{"compound": "wurtzite cuprous chloride", "system": "under uniaxial strain of +1% in the [11̄00] direction", "method": "PET-OMat-S+D3(BJ) (machine-learned potential)", "lowest q = 0 optical phonon frequency ν_opt (minus sign if imaginary) [cm⁻¹]": 26.62}
{"compound": "TiMoN₂", "space_group": "P6̄m2", "method": "PBEsol", "lowest q = 0 optical phonon frequency ν_opt (minus sign if imaginary) [cm⁻¹]": 156.8}
{"compound": "SnSe (tin monoselenide)", "system": "atomically thin sheet", "method": "revPBE", "lowest q = 0 optical phonon frequency ν_opt (minus sign if imaginary) [cm⁻¹]": 50.19}
{"compound": "CuAu-I ordered InGaAs₂", "method": "SevenNet-l3i5+D3(BJ) (machine-learned potential)", "lowest q = 0 optical phonon frequency ν_opt (minus sign if imaginary) [cm⁻¹]": 65.02}
{"compound": "KLuS2", "space_group": "R-3m", "system": "+3% biaxial strain in the (10-10) plane", "method": "r2SCAN", "lowest q = 0 optical phonon frequency ν_opt (minus sign if imaginary) [cm⁻¹]": 86.57, "average electronic part of the relative permittivity": 4.434, "orientationally averaged refractive index in the long-wavelength limit": 2.106}
{"compound": "SnHgS₂", "space_group": "P4̄m2", "method": "PET-OMat-S (machine-learned potential)", "lowest q = 0 optical phonon frequency ν_opt (minus sign if imaginary) [cm⁻¹]": 16.39}
{"compound": "Ca2GaPb", "space_group": "Amm2", "method": "PET-OMAD-S (machine-learned potential)", "lowest q = 0 optical phonon frequency ν_opt (minus sign if imaginary) [cm⁻¹]": 72.32}
{"compound": "wurtzite boron phosphide", "space_group": "P6₃mc", "system": "+1% equibiaxial strain in (0001), other strain components zero", "method": "PET-OMat-S (machine-learned potential)", "lowest q = 0 optical phonon frequency ν_opt (minus sign if imaginary) [cm⁻¹]": 219.6}
{"compound": "InGaS₂", "space_group": "P3̄m1", "system": "using the InGaSe₂ cell parameters", "method": "PBE+D3(BJ)", "lowest q = 0 optical phonon frequency ν_opt (minus sign if imaginary) [cm⁻¹]": 14.50}
{"compound": "SnSi3", "space_group": "P-4m2", "method": "MACE-MPA-0 (machine-learned potential)", "lowest q = 0 optical phonon frequency ν_opt (minus sign if imaginary) [cm⁻¹]": 109.8}
{"compound": "marcasite iron(II) disulfide", "space_group": "Pnnm", "system": "+2% biaxial strain parallel to (001)", "method": "LDA", "lowest q = 0 optical phonon frequency ν_opt (minus sign if imaginary) [cm⁻¹]": 208.1}
{"compound": "L10 PtPd", "system": "-0.5% biaxial strain parallel to (001)", "method": "PBEsol", "lowest q = 0 optical phonon frequency ν_opt (minus sign if imaginary) [cm⁻¹]": 148.6}